Computed values

## Ba4PtTi2O10 (010) surface (Cmce, no. 64), outermost layer BaO, subsurface Ti
DFT (r2SCAN) results
surface energy γ: 0.78 J/m^2

## BaIrZnGa2 (101) surface (P4/mmm, no. 123), outermost layer half a plane of ZnGa, subsurface BaIrGa
DFT (r2SCAN) results
surface energy γ: 1.05 J/m^2

## L12 Cu3Ag (Pm-3m), (111) surface, ending in Cu3Ag over Cu3Ag
DFT (r2SCAN) results
surface energy γ: 1.29 J/m^2

## Cr2GaN (0001) surface (P6_3/mmc, no. 194), outermost layer half a plane of Ga, subsurface Cr
DFT (r2SCAN) results
surface energy γ: 2.08 J/m^2

## C14H9CuNO5 (100) surface (P2_1, no. 4), outermost layer H (out of C3H3), subsurface H (out of CH), 2 C (out of C3H2), H, CH2 (out of C3H2), N, C, C (out of CH), C3H2 (out of C3H3) and C
r²SCAN+rVV10 results
surface energy γ: 0.23 J/m^2

## Ti4NiPd (P4/mmm), (101) surface, ending in 2 Ti over NiPd
DFT (r2SCAN) results
surface energy γ: 2.29 J/m^2

## Cr2SiO4 (chromous orthosilicate) (Fddd, no. 70), (010) slab, outermost layer CrO2, subsurface Si
r²SCAN+U results
surface energy γ: 0.96 J/m^2

## ordered Mg0.5Zn0.5Se (101) surface (I-42d, no. 122), outermost layer half a plane of Se, subsurface Zn
r²SCAN+rVV10 results
surface energy γ: 0.90 J/m^2

## AgCu2TaSe4 (100) surface (P-42m, no. 111), outermost layer half a plane of Cu, subsurface 2 Se
r²SCAN+rVV10 results
surface energy γ: 0.55 J/m^2

## CaRu2As2 (I4/mmm), (103) surface, ending in Ru over As
DFT (r2SCAN) results
surface energy γ: 1.14 J/m^2

## SnTe2 (tin ditelluride) (Pbca, no. 61), (010) slab, outermost layer Te, subsurface Sn
r²SCAN+rVV10 results
surface energy γ: 0.20 J/m^2

## LaFe3(BO3)4 (lanthanum ferroborate) (R32, no. 155), (01-12) slab, outermost layer half a plane of O, subsurface FeB, half a plane of O and O
r²SCAN+U results
surface energy γ: 1.02 J/m^2

## MnVO4 (112) surface (Imma, no. 74), outermost layer half a plane of O, subsurface half a plane of Mn, half a plane of O and O
r²SCAN+U results
surface energy γ: 0.98 J/m^2

## B33 ZrNi (010) surface, outermost layer Zr, subsurface Ni
DFT (r2SCAN) results
surface energy γ: 1.65 J/m^2

## Pt2In3 (01-11) surface (P-3m1, no. 164), outermost layer In, subsurface Pt
DFT (r2SCAN) results
surface energy γ: 0.87 J/m^2

## HfCr2 (111) surface (Fd-3m, no. 227), outermost layer half a plane of Cr, subsurface Hf
DFT (r2SCAN) results
surface energy γ: 2.52 J/m^2

## K2Mn3S4 (001) surface (P2/c, no. 13), outermost layer half a plane of K, subsurface Mn
DFT (r2SCAN) results
surface energy γ: 0.64 J/m^2

## BiScO4 (Cmmm), (100) surface, ending in O over BiScO2
DFT (r2SCAN) results
surface energy γ: 1.57 J/m^2

## Li2O (dilithium oxide) (Fm-3m, no. 225), (331) slab, outermost layer Li, subsurface O
DFT (r2SCAN) results
surface energy γ: 0.94 J/m^2

## double perovskite LiBa2OsO6 (100) surface, outermost layer half a plane of Ba, subsurface O
DFT (r2SCAN) results
surface energy γ: 1.03 J/m^2

## KGdPdO3 (20-1) surface (C2/m, no. 12), outermost layer O, subsurface K
DFT (r2SCAN) results
surface energy γ: 0.98 J/m^2

## Cs3Au2Br11 (001) surface (P2_1/c, no. 14), outermost layer Br, subsurface Br and AuBr
r²SCAN+rVV10 results
surface energy γ: 0.19 J/m^2

## BaAu2SbAs (010) surface (P2_1/m, no. 11), outermost layer BaAu2SbAs, subsurface BaAu2SbAs
r²SCAN+rVV10 results
surface energy γ: 0.78 J/m^2

## CuAsO3 (0001) surface (R-3, no. 148), outermost layer half a plane of As, subsurface 3 O
DFT (r2SCAN) results
surface energy γ: 0.29 J/m^2

## BaRuO4F (021) surface (P-1, no. 2), outermost layer O, subsurface O, O, O and BaRuF
DFT (r2SCAN) results
surface energy γ: 0.17 J/m^2

## low-temperature monoclinic barium bismuth oxide (10-1) surface (P2_1/c, no. 14), outermost layer half a plane of O, subsurface O
DFT (r2SCAN) results
surface energy γ: 0.72 J/m^2

## ZrAu3 (001) surface (Pmmn, no. 59), outermost layer 2 Au, subsurface ZrAu
DFT (r2SCAN) results
surface energy γ: 1.34 J/m^2

## ordered CdSiAs0.5P1.5 (100) surface (C2, no. 5), outermost layer half a plane of P, subsurface CdSi
DFT (r2SCAN) results
surface energy γ: 1.07 J/m^2

## Ba5Mo2O10 (010) surface (Cc, no. 9), outermost layer half a plane of Ba4O2, subsurface O
r²SCAN+U results
surface energy γ: 0.69 J/m^2

## CaSnO2S (110) surface (P4mm, no. 99), outermost layer half a plane of O, subsurface CaSnS
DFT (r2SCAN) results
surface energy γ: 1.16 J/m^2

## TiP2O7 (titanium diphosphate) (Pa-3, no. 205), (100) slab, outermost layer O, subsurface P
DFT (r2SCAN) results
surface energy γ: 0.72 J/m^2

## BaLa2MnS5 (112) surface (I4/mcm, no. 140), outermost layer half a plane of Mn2S2, subsurface S
DFT (r2SCAN) results
surface energy γ: 0.65 J/m^2